According to r²SCAN, Cr on Pb's site in tetragonal PbTiO3 (space group P4mm) has a net atomic charge of Cr from Bader analysis, defect charge state +3 of 2.11 e, a net atomic charge of Cr from Bader analysis, defect charge state +1 of 1.84 e and a net atomic charge of Cr from Bader analysis, defect charge state 0 of 1.41 e.

At the r2SCAN+rVV10 level, a top Cr atom (originally bonded to 5 O) carrying 3 hfac (the surface has 3 H on its O atoms) on bare Cr2O3(01-12) (1.32 nm² cell) (remark: a state may be metastable; crowded by its periodic images) shows a Bader charge q of the chromium atom of 1.92 e, a Q_Bader(ligands, total) of -2.38 e, an outward shift of the Cr atom of 1.30 Å, a d_min(Cr–surface) of 1.95 Å and a number of unbroken bonds between the Cr atom and the surface of 3.

At the r2SCAN+rVV10 level, Cr replacing W (Cr_{W}) in 2H-WSe2 (remark: this charge state isn't settled) shows a net atomic charge of Cr from Bader analysis, defect charge state 0 of 1.03 e.

According to r²SCAN, Cr in an interstitial position (Cr_{i}) in B4C (space group Cm, monoclinic) (remark: this charge state isn't settled) has a net atomic charge of Cr from Bader analysis, defect charge state +1 of 1.00 e and a net atomic charge of Cr from Bader analysis, defect charge state -1 of 0.79 e.

At the r2SCAN+rVV10 level, Cr replacing Ge (Cr_{Ge}) in cristobalite-like GeSe2 (space group I-42d, tetragonal) shows a net atomic charge of Cr from Bader analysis, defect charge state +1 of 1.20 e, a net atomic charge of Cr from Bader analysis, defect charge state 0 of 1.21 e, a net atomic charge of Cr from Bader analysis, defect charge state -1 of 1.19 e and a net atomic charge of Cr from Bader analysis, defect charge state -2 of 1.07 e.